{"formula": "AlHg2AgTe4", "sg": "#121", "xc": "the study of doping limits (r²SCAN+rVV10, against HSE06's band edges)", "n-type doping limit below the conduction-band bottom [eV]": 0.13, "p-type doping limit above the valence-band top [eV]": 0.31, "lower doping limit [eV]": 0.13}
{"formula": "Cd5TeSe4", "sg": "#119", "xc": "the study of doping limits (r²SCAN+rVV10, against HSE06's band edges)", "n-type doping limit below the conduction-band bottom [eV]": -0.73, "p-type doping limit above the valence-band top [eV]": -0.14}
{"formula": "Zn3CdTe4", "sg": "#215", "xc": "the study of doping limits (r²SCAN+rVV10, against HSE06's band edges)", "n-type doping limit below the conduction-band bottom [eV]": 0.27, "p-type doping limit above the valence-band top [eV]": -0.52, "lower doping limit [eV]": -0.52}
{"formula": "Ga3SiCN3", "sg": "#6", "xc": "the study of doping limits (r²SCAN, against HSE06's band edges)", "n-type doping limit below the conduction-band bottom [eV]": 0.93, "p-type doping limit above the valence-band top [eV]": 2.16}
{"formula": "RhAs2 (rhodium diarsenide)", "sg": "#14", "xc": "the study of doping limits (r²SCAN, against HSE06's band edges)", "n-type doping limit below the conduction-band bottom [eV]": -0.89, "p-type doping limit above the valence-band top [eV]": -0.95, "lower doping limit [eV]": -0.95}
{"formula": "Cu2CdSiSe3S", "sg": "Cm", "xc": "the study of doping limits (r²SCAN, against HSE06's band edges)", "n-type doping limit below the conduction-band bottom [eV]": 0.76, "p-type doping limit above the valence-band top [eV]": 0.13, "lower doping limit [eV]": 0.13}
{"formula": "Cd7CaO8", "sg": "#187", "xc": "the study of doping limits (r²SCAN, against HSE06's band edges)", "n-type doping limit below the conduction-band bottom [eV]": -2.01, "p-type doping limit above the valence-band top [eV]": 0.35}
{"formula": "YSb3Se6", "sg": "P21/m", "xc": "the study of doping limits (r²SCAN+rVV10, against HSE06's band edges)", "n-type doping limit below the conduction-band bottom [eV]": 0.23, "p-type doping limit above the valence-band top [eV]": 0.02}